Relaxed structures from a DFT study of these cases:
- a Si vacancy with added H near the interface of SiO2 on the polar faces of 4H-SiC
- a Si vacancy near the interface of SiO2 on the polar faces of 4H-SiC

They can include metastable forms and reference structures, such as a clean host or a free molecule. Learned potentials proposed many of the starting structures, and made any amorphous part.

A periodic cell (C91H9O63Si119, charge +2, net moment 1 μB), relaxed in r2SCAN:
282
Lattice="11.0972 0 0 -0.4268 11.089 0 -0.8096 0.6209 25.9901" pbc="T T T"
C 4.049 4.637 0.506
C 3.14 7.618 0.582
C 7.955 1.036 0.737
C 4.918 1.643 0.655
C 0.962 5.3 0.724
C 6.143 6.864 0.683
C 8.268 9.024 0.697
C 10.845 0.109 0.757
C 1.881 2.382 0.762
C 10.01 3.048 0.783
C 7.027 3.889 0.771
C 9.174 6.065 0.81
C 0.172 8.287 0.797
C 5.292 9.818 0.779
C 2.309 10.56 0.756
Si 3.617 2.903 1.239
Si 2.743 5.854 1.161
Si 6.59 2.175 1.341
Si 5.731 5.13 1.282
Si 7.842 7.319 1.339
Si 4.858 8.083 1.304
Si 1.886 8.816 1.327
Si 7.026 10.318 1.264
Si 1.453 0.66 1.375
Si 0.6 3.578 1.378
Si 8.733 4.315 1.383
Si -0.233 6.585 1.429
Si 9.976 9.497 1.369
Si 4.025 11.045 1.357
Si 9.629 1.361 1.491
C 2.754 5.846 3.123
C 6.598 2.151 3.235
C 3.623 2.901 3.17
C 5.732 5.112 3.192
C 7.876 7.317 3.23
C 4.875 8.071 3.204
C 1.909 8.804 3.225
C 7.037 10.31 3.191
C 4.037 11.037 3.243
C 1.472 0.668 3.262
C 9.607 1.386 3.331
C 0.624 3.61 3.263
C 8.74 4.354 3.262
C -0.218 6.572 3.288
C 10.004 9.52 3.258
Si 5.316 3.388 3.838
Si 2.346 4.129 3.817
Si 7.443 5.593 3.846
Si 4.454 6.342 3.813
Si 1.503 7.073 3.842
Si 6.593 8.569 3.823
Si 6.176 0.428 3.855
Si 3.189 1.18 3.853
Si 0.216 1.896 3.916
Si 8.304 2.63 3.883
Si 10.451 4.844 3.885
Si 9.586 7.804 3.879
Si 3.61 9.306 3.855
Si 0.625 10.025 3.873
Si 8.731 10.749 3.892
C 2.36 4.131 5.741
C 7.458 5.595 5.75
C 4.472 6.345 5.731
C 1.512 7.076 5.749
C 6.604 8.565 5.738
C 6.185 0.417 5.76
C 3.198 1.176 5.766
C 0.215 1.899 5.801
C 8.312 2.629 5.773
C 5.33 3.382 5.751
C 10.459 4.85 5.773
C 9.601 7.807 5.773
C 3.623 9.305 5.763
C 0.638 10.029 5.781
C 8.74 10.753 5.783
Si 1.498 0.671 6.4
Si 9.594 1.394 6.383
Si 6.603 2.137 6.376
Si 3.63 2.897 6.384
Si 0.659 3.632 6.377
Si 8.745 4.357 6.363
Si 5.747 5.113 6.358
Si 2.783 5.85 6.381
Si -0.194 6.58 6.361
Si 7.882 7.327 6.353
Si 4.901 8.068 6.365
Si 1.927 8.799 6.388
Si 10.027 9.531 6.394
Si 7.032 10.277 6.389
Si 4.052 11.029 6.385
C 7.894 7.33 8.249
C 1.503 0.675 8.304
C 9.599 1.388 8.271
C 6.608 2.128 8.276
C 3.641 2.895 8.299
C 0.675 3.635 8.269
C 8.759 4.35 8.254
C 5.756 5.117 8.26
C 2.794 5.855 8.298
C -0.175 6.586 8.25
C 4.917 8.071 8.278
C 1.938 8.801 8.296
C 10.037 9.535 8.298
C 7.041 10.28 8.302
C 4.059 11.029 8.296
Si 10.074 3.102 8.845
Si 7.02 3.859 8.842
Si 9.206 6.101 8.8
Si 7.897 0.916 8.925
Si 4.908 1.661 8.942
Si 1.94 2.407 8.926
Si 4.063 4.618 8.926
Si 1.093 5.353 8.912
Si 6.191 6.838 8.884
Si 3.227 7.579 8.936
Si 0.231 8.305 8.902
Si 8.323 9.046 8.898
Si 5.332 9.793 8.919
Si 2.358 10.53 8.919
Si -0.637 11.268 8.908
C 10.099 3.084 10.717
C 7.02 3.852 10.71
C 9.225 6.094 10.656
C 1.946 2.419 10.845
C 1.111 5.355 10.841
C 6.214 6.846 10.817
C 0.234 8.302 10.814
C 8.324 9.028 10.837
C 5.332 9.808 10.832
C 2.356 10.539 10.817
C -0.64 11.271 10.819
C 7.902 0.911 10.873
C 4.91 1.668 10.888
C 4.081 4.63 10.854
C 3.257 7.597 10.874
Si 8.778 4.331 11.088
Si 7.946 7.261 11.273
Si 1.504 0.686 11.416
Si 9.617 1.421 11.45
Si 5.811 5.107 11.4
Si -0.199 6.561 11.387
Si 1.942 8.822 11.444
Si 10.049 9.544 11.394
Si 6.628 2.169 11.475
Si 3.636 2.922 11.516
Si 0.652 3.632 11.459
Si 2.826 5.876 11.492
Si 4.978 8.112 11.516
Si 7.019 10.26 11.463
Si 4.043 11.023 11.488
C 8.807 4.291 12.819
O 8.146 7.033 13.026
C 1.487 0.69 13.277
C 5.895 5.155 13.301
C -0.243 6.537 13.315
C 1.915 8.832 13.331
C 9.993 9.531 13.306
C 6.64 2.205 13.44
C 0.618 3.649 13.417
C 2.879 5.937 13.416
C 6.947 10.225 13.399
C 4.026 11.028 13.415
C 9.6 1.436 13.479
C 3.62 2.966 13.496
C 5.132 8.225 13.531
Si 7.71 5.35 13.767
Si 9.59 7.766 13.752
Si 8.386 2.867 13.91
Si 10.255 4.784 13.858
Si 1.472 7.113 13.933
Si 0.635 10.067 13.922
Si 8.692 10.767 13.879
Si 6.138 0.472 14.02
Si 3.175 1.183 13.978
Si 0.263 1.9 14.009
Si 5.378 3.467 14.016
Si 4.689 6.427 14
Si 2.302 4.25 14.08
C 6.428 8.945 14.119
Si 3.597 9.287 14.09
C 8.77 4.457 15.155
O 8.942 7.76 15.235
H 1.243 7.201 15.372
O 2.973 1.02 15.604
O 0.462 1.732 15.649
O 5.535 3.705 15.642
O 4.936 6.274 15.621
Si 7.672 8.706 15.641
O 0.594 10.272 15.57
O 8.41 10.335 15.579
O 5.607 11.441 15.635
O 1.998 4.548 15.683
O 3.332 9.007 15.698
Si 1.524 0.617 16.23
H 8.73 4.535 16.238
H 8.865 10.726 16.357
Si 5.216 4.989 16.588
Si 2.386 5.204 17.129
O 2.4 6.826 17.116
Si 6.139 0.7 17.206
Si 3.065 8.31 17.161
O 7.665 8.419 17.201
O 7.388 1.724 17.304
O 3.878 4.672 17.425
O 4.802 1.433 17.742
O 6.285 5.334 17.74
O 1.61 0.532 17.834
O 9.801 1.242 17.84
O 4.526 8.176 17.83
O 5.985 10.396 18.002
O 2.108 9.23 18.092
H -0.431 1.35 18.253
O 1.493 4.629 18.344
Si 8.522 2.092 18.392
O 8.779 3.698 18.467
O 8.786 6.415 18.633
Si 8.08 7.874 18.707
Si 5.47 9.055 18.798
Si 1.477 10.449 18.963
Si 4.515 2.203 19.148
O 2.964 2.616 19.253
Si 5.871 5.009 19.326
O 5.47 3.457 19.352
O 6.613 8.048 19.373
Si 8.683 5.004 19.455
O 9.061 8.829 19.528
O 0.037 10.223 19.61
Si 1.867 3.719 19.654
O 8.009 1.511 19.804
H 4.834 5.889 19.848
O 0.504 2.97 20.132
O 4.646 9.538 20.068
O 7.241 5.097 20.179
O 2.43 10.809 20.227
O 4.962 1.174 20.297
O 9.81 4.832 20.586
Si 9.954 9.691 20.567
Si 3.978 10.824 20.752
O 2.422 4.626 20.895
O 9.061 10.892 21.184
Si 8.581 1.148 21.273
Si -0.526 3.562 21.268
O 9.538 2.401 21.679
O 1.002 6.656 21.703
O -0.498 8.838 21.777
O 7.303 0.959 22.247
Si 1.621 5.235 22.182
O 4.457 10.734 22.285
O 0.393 4.174 22.468
Si 0.104 7.619 22.647
Si 5.591 11.555 23.125
O 9.925 6.757 23.176
O 2.478 5.544 23.52
O 5.221 1.613 23.89
O 1.073 8.044 23.89
O 8.828 4.449 24.1
O 4.037 3.711 24.206
O 3.895 8.162 24.235
O 9.769 2.028 24.305
O 5.053 5.986 24.302
O 6.651 8.25 24.265
O 2.402 10.139 24.335
O 8.689 10.379 24.32
O 6.137 10.653 24.329
O -0.011 11.212 24.325
O 2.595 1.593 24.369
Si 9.574 5.871 24.472
Si 3.643 5.191 24.606
Si 2.393 8.566 24.701
Si 4.037 2.228 24.768
Si 5.291 7.514 24.799
Si 7.302 9.666 24.833
Si 1.487 11.322 24.903
Si 9.624 11.62 24.88
Si 8.801 3.112 25.045
O 7.458 2.122 25.33
O -0.096 5.698 25.276
O 8.532 6.761 25.35
H 0.995 3.014 25.656
H 6.252 4.498 25.665
H -0.657 8.858 25.691
H 4.446 10.457 25.677

A periodic cell (C91H9O63Si119, charge +2, net moment 1 μB), relaxed in r2SCAN:
282
Lattice="11.0972 0 0 -0.4268 11.089 0 -0.8096 0.6209 25.9901" pbc="T T T"
C 4.053 4.627 0.507
C 4.924 1.631 0.644
C 3.14 7.613 0.581
C 7.954 1.031 0.736
C 0.962 5.294 0.724
C 6.143 6.858 0.685
C 8.267 9.019 0.697
C 10.845 0.103 0.757
C 1.881 2.375 0.761
C 10.008 3.04 0.781
C 7.027 3.883 0.774
C 9.174 6.059 0.81
C 0.172 8.281 0.798
C 5.294 9.81 0.777
C 2.309 10.554 0.754
Si 3.62 2.893 1.233
Si 2.744 5.847 1.158
Si 6.59 2.168 1.341
Si 5.732 5.124 1.285
Si 7.842 7.313 1.34
Si 4.857 8.077 1.305
Si 1.885 8.81 1.326
Si 7.025 10.312 1.264
Si 1.453 0.654 1.375
Si 0.6 3.57 1.376
Si 8.733 4.309 1.384
Si -0.233 6.578 1.43
Si 9.975 9.491 1.369
Si 4.026 11.037 1.355
Si 9.629 1.355 1.49
C 2.753 5.839 3.123
C 6.596 2.145 3.236
C 3.623 2.893 3.168
C 5.732 5.106 3.195
C 7.875 7.312 3.232
C 4.874 8.065 3.204
C 1.907 8.798 3.226
C 7.035 10.304 3.192
C 4.036 11.031 3.242
C 1.47 0.662 3.262
C 9.605 1.38 3.331
C 0.622 3.604 3.263
C 8.739 4.349 3.263
C -0.219 6.565 3.289
C 10.002 9.514 3.259
Si 5.315 3.382 3.838
Si 2.345 4.122 3.815
Si 7.442 5.587 3.848
Si 4.452 6.336 3.814
Si 1.502 7.067 3.842
Si 6.591 8.564 3.824
Si 6.174 0.423 3.855
Si 3.188 1.174 3.853
Si 0.214 1.89 3.916
Si 8.302 2.624 3.884
Si 10.45 4.837 3.886
Si 9.584 7.798 3.881
Si 3.609 9.301 3.855
Si 0.623 10.019 3.873
Si 8.73 10.743 3.893
C 2.357 4.125 5.741
C 4.469 6.339 5.733
C 6.602 8.559 5.739
C 6.183 0.413 5.761
C 3.195 1.171 5.767
C 0.212 1.894 5.802
C 8.309 2.623 5.775
C 5.327 3.377 5.753
C 10.456 4.844 5.775
C 7.456 5.589 5.752
C 1.51 7.07 5.75
C 9.599 7.801 5.775
C 3.621 9.3 5.763
C 0.635 10.024 5.782
C 8.737 10.748 5.784
Si 1.494 0.665 6.402
Si 9.591 1.388 6.386
Si 6.601 2.133 6.378
Si 3.627 2.892 6.385
Si 0.656 3.626 6.379
Si 8.742 4.351 6.366
Si 5.745 5.108 6.359
Si 2.78 5.843 6.381
Si -0.196 6.574 6.363
Si 7.88 7.322 6.355
Si 4.899 8.063 6.365
Si 1.924 8.794 6.388
Si 10.024 9.526 6.396
Si 7.03 10.273 6.391
Si 4.049 11.024 6.386
C 1.498 0.67 8.306
C 9.595 1.383 8.274
C 6.605 2.125 8.28
C 3.637 2.891 8.302
C 0.67 3.629 8.273
C 8.755 4.345 8.259
C 5.752 5.113 8.263
C 2.79 5.848 8.3
C -0.178 6.579 8.253
C 7.891 7.325 8.251
C 4.913 8.065 8.279
C 1.934 8.796 8.297
C 10.033 9.53 8.299
C 7.037 10.275 8.303
C 4.054 11.024 8.296
Si 7.016 3.856 8.846
Si 9.203 6.096 8.804
Si 7.894 0.912 8.93
Si 4.905 1.656 8.942
Si 1.935 2.401 8.929
Si 10.07 3.095 8.852
Si 4.06 4.613 8.927
Si 1.09 5.347 8.916
Si 6.189 6.834 8.884
Si 3.222 7.573 8.932
Si 0.226 8.3 8.903
Si 8.319 9.042 8.903
Si 5.326 9.788 8.917
Si 2.352 10.527 8.919
Si -0.643 11.262 8.914
C 10.093 3.075 10.725
C 7.015 3.852 10.718
C 9.222 6.089 10.66
C 6.212 6.843 10.822
C 0.228 8.296 10.811
C 8.318 9.025 10.84
C 5.323 9.804 10.827
C 2.348 10.535 10.818
C -0.647 11.266 10.824
C 7.897 0.908 10.873
C 4.905 1.664 10.888
C 1.942 2.413 10.851
C 4.079 4.626 10.861
C 1.109 5.347 10.852
C 3.25 7.589 10.873
Si 8.777 4.327 11.095
Si 7.946 7.261 11.28
Si 1.493 0.68 11.422
Si 5.808 5.108 11.402
Si -0.203 6.558 11.391
Si 1.932 8.817 11.437
Si 10.042 9.538 11.407
Si 9.609 1.41 11.472
Si 6.626 2.165 11.473
Si 3.631 2.915 11.513
Si 0.645 3.621 11.466
Si 2.823 5.871 11.49
Si 4.97 8.11 11.503
Si 7.011 10.259 11.47
Si 4.036 11.019 11.485
C 8.804 4.288 12.826
O 8.145 7.024 13.031
C 1.477 0.686 13.286
C 5.893 5.165 13.331
C -0.242 6.529 13.317
C 1.908 8.826 13.319
C 9.991 9.523 13.303
C 6.635 2.21 13.433
C 0.614 3.636 13.433
C 2.884 5.935 13.444
C 6.925 10.23 13.373
C 4.016 11.031 13.413
C 9.588 1.42 13.49
C 3.618 2.965 13.498
C 5.124 8.235 13.541
Si 7.728 5.364 13.777
Si 9.596 7.767 13.773
Si 8.387 2.857 13.913
Si 10.255 4.78 13.863
Si 4.687 6.45 13.939
Si 1.46 7.117 13.935
Si 0.622 10.056 13.923
Si 6.141 0.467 14.012
Si 3.165 1.181 13.978
Si 0.241 1.878 14.024
Si 5.376 3.459 13.998
Si 8.667 10.738 13.966
Si 2.296 4.234 14.086
C 6.431 8.957 14.12
Si 3.58 9.296 14.07
C 8.771 4.455 15.163
O 8.952 7.719 15.249
H 1.23 7.206 15.374
O 8.45 10.299 15.548
O 6.019 0.401 15.628
O 2.967 1.05 15.603
O 5.544 3.722 15.633
Si 7.769 8.807 15.646
O 0.654 10.242 15.568
O 0.439 1.693 15.682
O 1.994 4.527 15.695
O 5.06 6.316 15.713
O 3.303 8.99 15.681
Si 1.542 0.584 16.244
H 8.735 4.542 16.247
H 5.024 7.122 16.314
Si 5.258 4.883 16.685
Si 2.368 5.181 17.14
O 2.432 6.805 17.097
Si 3.029 8.318 17.148
Si 6.183 0.744 17.192
H 10.425 1.833 17.19
O 7.608 8.381 17.182
O 7.438 1.754 17.294
O 3.872 4.655 17.425
O 4.867 1.528 17.735
O 4.579 8.136 17.672
O 1.7 0.495 17.833
O 6.274 5.313 17.829
O 9.983 1.535 17.995
O 5.955 10.418 17.976
O 2.147 9.197 18.15
Si 8.561 2.157 18.396
O 1.502 4.624 18.37
O 8.65 3.783 18.5
O 8.772 6.459 18.674
Si 8.059 7.914 18.695
Si 5.466 9.053 18.724
Si 1.477 10.441 18.986
Si 4.536 2.206 19.175
O 2.984 2.62 19.273
Si 5.868 5.023 19.444
O 6.577 8.056 19.354
O 5.461 3.475 19.471
Si 8.662 5.06 19.506
O 8.994 8.885 19.546
O 0.041 10.159 19.591
Si 1.878 3.711 19.69
O 8.062 1.478 19.77
H 4.808 5.913 19.901
O 4.532 9.481 19.938
O 0.526 2.984 20.187
O 4.975 1.118 20.267
O 7.235 5.175 20.276
O 2.404 10.807 20.269
O 9.823 4.856 20.595
Si 9.948 9.7 20.567
Si 3.973 10.773 20.718
O 2.441 4.633 20.917
O 9.111 10.92 21.22
Si 8.605 1.158 21.259
Si -0.525 3.581 21.286
O 9.514 2.44 21.685
O 1.016 6.663 21.714
O -0.514 8.826 21.771
O 7.311 0.957 22.218
Si 1.626 5.24 22.199
O 4.529 10.644 22.223
O 0.388 4.196 22.493
Si 0.1 7.621 22.647
Si 5.604 11.525 23.087
O 9.927 6.752 23.178
O 2.485 5.536 23.537
O 5.178 1.564 23.826
O 1.067 8.053 23.892
O 8.825 4.445 24.101
O 4.07 3.703 24.206
O 3.894 8.157 24.235
O 9.756 2.017 24.305
O 5.06 5.982 24.303
O 6.648 8.249 24.266
O 2.41 10.142 24.333
O 8.697 10.364 24.324
O 6.151 10.659 24.318
O -0.01 11.208 24.324
O 2.584 1.6 24.372
Si 9.575 5.865 24.472
Si 3.657 5.178 24.611
Si 4.043 2.212 24.75
Si 2.393 8.567 24.7
Si 5.29 7.511 24.802
Si 7.304 9.662 24.832
Si 1.487 11.321 24.901
Si 9.624 11.611 24.879
Si 8.792 3.106 25.042
O 7.437 2.128 25.326
O -0.096 5.692 25.277
O 8.532 6.756 25.35
H 0.994 3.007 25.656
H 6.251 4.493 25.669
H -0.658 8.852 25.692
H 4.45 10.45 25.675

A periodic cell (C91H9O63Si119, charge +2, net moment 1 μB), relaxed in r2SCAN:
282
Lattice="11.0972 0 0 -0.4268 11.089 0 -0.8096 0.6209 25.9901" pbc="T T T"
C 4.052 4.624 0.51
C 3.143 7.605 0.588
C 7.956 1.023 0.737
C 4.922 1.629 0.65
C 0.963 5.287 0.727
C 6.145 6.851 0.687
C 8.271 9.01 0.7
C 10.847 0.095 0.756
C 1.883 2.368 0.762
C 10.012 3.033 0.782
C 7.029 3.875 0.774
C 9.174 6.051 0.813
C 0.174 8.273 0.8
C 5.295 9.803 0.779
C 2.311 10.546 0.756
Si 3.62 2.888 1.239
Si 2.744 5.84 1.165
Si 6.592 2.161 1.343
Si 5.734 5.117 1.287
Si 7.844 7.305 1.345
Si 4.86 8.07 1.31
Si 1.887 8.803 1.331
Si 7.028 10.304 1.267
Si 1.455 0.646 1.377
Si 0.602 3.563 1.38
Si 8.735 4.3 1.386
Si -0.232 6.57 1.433
Si 9.978 9.483 1.373
Si 4.028 11.031 1.358
Si 9.631 1.347 1.492
C 2.754 5.83 3.125
C 6.598 2.135 3.236
C 3.623 2.886 3.17
C 5.733 5.097 3.195
C 7.876 7.302 3.234
C 4.875 8.056 3.206
C 1.908 8.79 3.227
C 7.037 10.295 3.193
C 4.037 11.023 3.242
C 1.471 0.653 3.263
C 9.607 1.371 3.332
C 0.624 3.595 3.264
C 8.74 4.339 3.264
C -0.219 6.557 3.291
C 10.004 9.506 3.26
Si 5.316 3.372 3.84
Si 2.346 4.114 3.819
Si 7.443 5.577 3.85
Si 4.453 6.326 3.817
Si 1.502 7.058 3.846
Si 6.592 8.554 3.827
Si 6.176 0.413 3.857
Si 3.188 1.165 3.855
Si 0.215 1.88 3.919
Si 8.304 2.614 3.886
Si 10.45 4.828 3.888
Si 9.585 7.789 3.883
Si 3.61 9.292 3.857
Si 0.624 10.01 3.876
Si 8.731 10.734 3.895
C 2.357 4.114 5.742
C 4.469 6.328 5.732
C 6.602 8.548 5.739
C 6.183 0.401 5.761
C 3.195 1.16 5.767
C 0.213 1.882 5.802
C 8.31 2.612 5.775
C 5.328 3.366 5.752
C 10.457 4.833 5.775
C 7.457 5.578 5.752
C 1.51 7.06 5.75
C 9.599 7.791 5.775
C 3.621 9.289 5.763
C 0.635 10.013 5.783
C 8.738 10.737 5.785
Si 1.494 0.654 6.404
Si 9.592 1.377 6.387
Si 6.601 2.121 6.378
Si 3.627 2.881 6.386
Si 0.656 3.614 6.381
Si 8.743 4.34 6.367
Si 5.745 5.096 6.36
Si 2.78 5.833 6.383
Si -0.196 6.563 6.365
Si 7.88 7.31 6.357
Si 4.899 8.051 6.367
Si 1.924 8.783 6.39
Si 10.025 9.515 6.398
Si 7.03 10.261 6.393
Si 4.049 11.013 6.387
C 1.497 0.658 8.307
C 9.595 1.37 8.274
C 6.604 2.111 8.277
C 3.636 2.878 8.3
C 0.67 3.616 8.271
C 8.756 4.332 8.257
C 5.752 5.1 8.26
C 2.789 5.836 8.298
C -0.179 6.567 8.252
C 7.89 7.312 8.25
C 4.912 8.052 8.277
C 1.933 8.784 8.297
C 10.032 9.518 8.3
C 7.037 10.262 8.303
C 4.053 11.012 8.295
Si 7.016 3.842 8.843
Si 9.202 6.083 8.804
Si 7.894 0.899 8.929
Si 4.904 1.643 8.942
Si 1.935 2.388 8.93
Si 10.07 3.082 8.851
Si 4.06 4.6 8.926
Si 1.088 5.333 8.915
Si 6.188 6.821 8.885
Si 3.222 7.56 8.935
Si 0.226 8.287 8.906
Si 8.319 9.029 8.904
Si 5.325 9.775 8.917
Si 2.352 10.514 8.922
Si -0.643 11.248 8.917
C 10.093 3.06 10.723
C 7.016 3.835 10.709
C 9.22 6.075 10.659
C 1.105 5.332 10.845
C 6.21 6.828 10.817
C 0.228 8.282 10.814
C 8.316 9.011 10.841
C 5.322 9.789 10.823
C 2.348 10.521 10.821
C -0.648 11.249 10.828
C 7.896 0.894 10.871
C 4.904 1.651 10.886
C 1.941 2.398 10.851
C 4.077 4.612 10.852
C 3.25 7.576 10.869
Si 8.776 4.311 11.09
Si 7.942 7.245 11.278
Si 1.493 0.666 11.425
Si 5.807 5.09 11.399
Si -0.204 6.541 11.39
Si 1.934 8.801 11.441
Si 10.041 9.521 11.411
Si 9.609 1.396 11.469
Si 6.624 2.152 11.47
Si 3.631 2.905 11.513
Si 0.644 3.608 11.465
Si 2.819 5.856 11.488
Si 4.97 8.094 11.51
Si 7.007 10.245 11.463
Si 4.037 11.005 11.483
C 8.803 4.271 12.821
O 8.144 7.008 13.029
C 1.476 0.669 13.291
C 5.892 5.139 13.302
C -0.244 6.51 13.318
C 1.91 8.81 13.326
C 9.987 9.5 13.314
C 6.633 2.193 13.434
C 0.612 3.619 13.433
C 2.873 5.916 13.411
C 6.918 10.216 13.37
C 4.016 11.017 13.416
C 9.587 1.403 13.489
C 3.617 2.952 13.493
C 5.12 8.209 13.517
Si 7.71 5.337 13.767
Si 9.591 7.737 13.773
Si 8.385 2.841 13.906
Si 10.252 4.761 13.86
Si 1.469 7.091 13.928
Si 0.626 10.037 13.928
Si 6.137 0.456 13.993
Si 3.165 1.174 13.975
Si 0.24 1.866 14.022
Si 5.375 3.453 14.009
Si 4.682 6.414 13.985
Si 8.663 10.723 13.954
Si 2.298 4.232 14.077
C 6.418 8.932 14.101
Si 3.593 9.271 14.07
C 8.764 4.434 15.155
O 8.936 7.677 15.256
H 1.249 7.183 15.369
O 8.422 10.277 15.538
O 6.021 0.398 15.639
O 2.973 1.049 15.608
O 5.533 3.683 15.647
O 4.915 6.26 15.611
Si 7.756 8.767 15.6
O 0.657 10.233 15.575
O 0.434 1.681 15.685
O 2.003 4.538 15.687
O 3.337 9.021 15.692
Si 1.546 0.578 16.241
H 8.721 4.524 16.238
Si 5.215 4.984 16.572
Si 2.399 5.202 17.123
O 2.448 6.826 17.113
Si 3.066 8.322 17.14
Si 6.164 0.855 17.152
H 10.402 1.783 17.165
O 7.672 8.515 17.214
O 7.401 1.842 17.304
O 3.888 4.655 17.425
H 7.035 10.094 17.603
O 6.279 5.37 17.721
O 1.693 0.503 17.835
O 4.56 8.241 17.789
O 4.831 1.347 17.873
O 9.928 1.481 17.952
O 6.179 10.431 17.968
O 2.148 9.203 18.136
O 1.496 4.667 18.348
Si 8.564 2.186 18.404
O 8.708 3.796 18.504
O 8.814 6.474 18.644
Si 8.115 7.922 18.702
Si 5.475 9.021 18.819
Si 1.497 10.44 18.973
Si 4.508 2.249 19.215
O 2.964 2.667 19.248
O 5.509 3.477 19.326
Si 5.864 5.047 19.303
O 6.628 8.059 19.376
Si 8.665 5.083 19.496
O 9.02 8.906 19.562
O 0.073 10.172 19.624
Si 1.856 3.762 19.664
O 8.052 1.482 19.763
H 4.789 5.894 19.805
O 4.71 9.727 19.979
O 0.497 3.038 20.158
O 7.207 5.209 20.187
O 2.439 10.813 20.252
O 4.895 1.295 20.444
O 9.787 4.896 20.625
Si 9.975 9.723 20.591
Si 3.965 10.899 20.797
O 2.43 4.658 20.906
O 9.119 10.944 21.215
Si 8.603 1.174 21.262
Si -0.539 3.615 21.284
O 9.503 2.465 21.669
O 1.006 6.68 21.715
O -0.517 8.844 21.802
O 7.31 0.958 22.218
Si 1.624 5.259 22.197
O 4.495 10.691 22.295
O 0.387 4.21 22.488
Si 0.095 7.626 22.665
Si 5.617 11.554 23.128
O 9.921 6.752 23.183
O 2.485 5.558 23.532
O 5.221 1.61 23.867
O 1.062 8.044 23.909
O 8.832 4.436 24.1
O 4.028 3.702 24.201
O 3.893 8.145 24.238
O 9.761 2.008 24.297
O 5.06 5.973 24.306
O 6.644 8.249 24.263
O 2.409 10.127 24.336
O 8.703 10.353 24.323
O 6.165 10.665 24.335
O -0.005 11.203 24.323
O 2.603 1.577 24.364
Si 9.573 5.859 24.477
Si 3.648 5.183 24.614
Si 2.394 8.555 24.711
Si 4.042 2.218 24.763
Si 5.292 7.503 24.806
Si 7.311 9.654 24.84
Si 1.493 11.309 24.904
Si 9.629 11.604 24.88
Si 8.802 3.097 25.045
O 7.454 2.113 25.329
O -0.097 5.689 25.278
O 8.525 6.746 25.352
H 0.997 3 25.656
H 6.254 4.485 25.668
H -0.655 8.844 25.694
H 4.449 10.44 25.677
